Computed values

* L12 TiAl3 (Pm-3m), Cd substituting for Ti, 11.1% Cd: r²SCAN-L density of states within about 0.4 eV of the Fermi level 0.489 states/eV per atom
* Ru5 Si4 W1 (P4/mmm): r²SCAN+D3(BJ) density of states within about 0.4 eV of the Fermi level 0.280 states/eV per atom